At the r²SCAN+D3(BJ) level, Sb substituting for S (site 2 of 7) in Nb2Mo2S7Se in Pm (1 in 14) shows a lattice constant a of 5.655 Å, a lattice constant b of 3.255 Å, a lattice constant c of 12.39 Å, a mean distance from the doped site to its 3 nearest neighbours of 2.919 Å and a change in volume per atom of -0.008 %.
At the r²SCAN level, TiPd7 in I4/mmm, tetragonal shows a lattice constant a of 3.900 Å, a lattice constant c of 15.63 Å, a density of 11.08 g/cm³, a mean distance to the nearest neighbour of 2.724 Å and a mean distance from Ti to its 12 nearest neighbours of 2.728 Å.
At the r²SCAN level, Sb substituting for Cu in CuInTe2 in I-42d (1 in 8) (remark: doubtful: the k-mesh, or the interpolation on it, may be too coarse) shows a lattice constant a of 6.377 Å and a lattice constant c of 12.52 Å.
According to GGA-PBEsol, Na_Si in β-cristobalite silicon(IV) oxide in I-42d, tetragonal (1 of 16 replaced) has a lattice constant a of 5.068 Å, a lattice constant c of 7.455 Å, a mean distance from the doped site to its 4 nearest neighbours of 2.186 Å and a change in volume per atom of 5.066 %.
At the HSE06 level, Bi_Ta in B-ditantalum pentoxide in C2/c, monoclinic (1 of 8 replaced) shows a lattice constant a of 12.90 Å, a lattice constant b of 4.890 Å, a lattice constant c of 5.555 Å, a mean distance from the doped site to its 6 nearest neighbours of 2.072 Å and a change in volume per atom of 1.326 %.
At the GGA-PBEsol level, an ultrathin sheet of ZrSnS2Se2 (in-plane strain ε_xx = ε_yy = -0.5%) shows a lattice constant a of 3.655 Å, a lattice constant b of 6.497 Å and a height between the outermost atoms of 3.219 Å.
According to HSE06, Ga_C (site 1 of 2) in K3ReC4N4O2 in P-1, triclinic (1 of 8 replaced) has a lattice constant a of 6.627 Å, a lattice constant b of 7.291 Å, a lattice constant c of 7.579 Å, a mean distance from the doped site to its nearest neighbour of 1.779 Å and a change in volume per atom of 4.874 %.
According to r²SCAN, Mg6CuGa2 in P-62m, hexagonal has a lattice constant a of 7.736 Å and a lattice constant c of 3.286 Å.